[DFT-PBEsol] Y5MoWS12 (C2): spin polarisation near the Fermi level = 17.24 %, maximum spin magnetic moment on a single atom = 0.403 μB
[DFT-r2SCAN] spinel MgV2O4 (Fd-3m), Ca substituting for V, 12.5% Ca (remark: not the ground state): spin polarisation near the Fermi level = 99.94 %, net μ_spin per cell = 13 μB, maximum spin magnetic moment on a single atom = 1.569 μB
[DFT (LDA)] V2TaMoS8 (Imm2): spin polarisation near the Fermi level = -7.97 %, maximum spin magnetic moment on a single atom = 0.662 μB
[HSE12s] CrPt4Cu3 (C2/m), Ni-on-Cu substitution (next to 4 Cr and 8 Pt), 1/12 substitution (remark: doubtful: the average over energy may be far from the value at the Fermi level itself, and can even change the other way): spin polarisation near the Fermi level = 4.39 %
[DFT-PBEsol] Y4FeGa12 (Im-3m), neutral missing Y atom, supercell of 34 atoms: spin polarisation near the Fermi level = -13.16 %, maximum spin magnetic moment on a single atom = 1.313 μB
[DFT-PBEsol] K2CuPbN6O12 (Fmmm), neutral Cu self-interstitial, supercell of 44 atoms: spin polarisation near the Fermi level = -16.89 %
[DFT-PBEsol] Pt2Cu, (0001)-oriented slab, t ≈ 13 Å, outermost Pt atoms replaced with Ni: spin polarisation near the Fermi level = -63.45 %, maximum spin magnetic moment on a single atom = 0.664 μB
[r2SCAN+rVV10] ZrVTe4 (P2/m): spin polarisation near the Fermi level = 43.73 %, maximum spin magnetic moment on a single atom = 1.830 μB
[DFT-PBEsol] Ti2FeRh5B2 (P4/mbm), neutral missing Rh atom (4-fold site), supercell of 40 atoms (remark: doubtful): spin polarisation near the Fermi level = -28.28 %, net μ_spin per cell = 15.67 μB
[DFT-r2SCAN] TaFe2Pb3O9 (P-3m1), neutral Pb vacancy (site 2 of 2), 30-atom cell (remark: doubtful): spin polarisation near the Fermi level = 25.28 %
[DFT-HSE06] ErIr2Si2 (I4/mmm), neutral Er vacancy, 25-atom cell: spin polarisation near the Fermi level = 0.22 %, net μ_spin per cell = 12.13 μB, maximum spin magnetic moment on a single atom = 3.022 μB
[DFT-r2SCAN] Er3GaO (Pm-3m): spin polarisation near the Fermi level = -67.79 %, maximum spin magnetic moment on a single atom = 2.627 μB
[rVV10] Nb2WVS8 (Pmm2) (remark: doubtful): spin polarisation near the Fermi level = -15.65 %
[vdW-DF2] CoPtZn2 (Fm-3m), Cu substituting for Zn, 1 in 16 (remark: doubtful): spin polarisation near the Fermi level = -19.64 %, net μ_spin per cell = 1.672 μB, maximum spin magnetic moment on a single atom = 0.250 μB
[DFT-r2SCAN] Ba2CuO3 (Immm), Ti-on-Ba substitution, 1/10 substitution: spin polarisation near the Fermi level = -25.65 %
[DFT-HSE06] Fe3CoNi (P4mm), (110) facet, 3.5-Å-thick slab (remark: doubtful): spin polarisation near the Fermi level = -8.94 %
[DFT-HSE06] FePt2 (I41/amd), (001) facet, 5.7-Å-thick slab (remark: doubtful): spin polarisation near the Fermi level = -42.52 %
[DFT-HSE06] PdAu4In, (100)-oriented slab, ≈9-Å-thick layer with the outermost Au substituted by Ni, indices in the ordered crystal's lattice basis: spin polarisation near the Fermi level = -1.00 %, maximum spin magnetic moment on a single atom = 0.997 μB
[DFT-HSE06] ZrTaO4 (P-1), V substituting for Zr, 1 in 6 (remark: doubtful: the result may have an error that comes from the set-up or the analysis): spin polarisation near the Fermi level = 60.16 %, net μ_spin per cell = 0.982 μB
[DFT-r2SCAN] CoPdO3 (R-3), neutral antisite Co on the Pd sublattice, supercell of 40 atoms: spin polarisation near the Fermi level = 54.77 %, maximum spin magnetic moment on a single atom = 2.538 μB
[DFT-HSE06] FePt2Ni (I-4m2), (100) facet, 5.6-Å-thick slab (remark: doubtful): spin polarisation near the Fermi level = -7.41 %
[DFT-r2SCAN] MnNi2 (I41/amd), (001) surface, 5.4 Å film (remark: doubtful): spin polarisation near the Fermi level = -62.03 %
[DFT-PBEsol] CoNi3Cu2 (P4mm), (110) facet, 7.0-Å-thick slab (remark: doubtful): spin polarisation near the Fermi level = -63.97 %
[DFT-r2SCAN] Fe4Pd3Ni (C2/m), (010) facet, 6.8-Å-thick slab (remark: doubtful): spin polarisation near the Fermi level = -60.15 %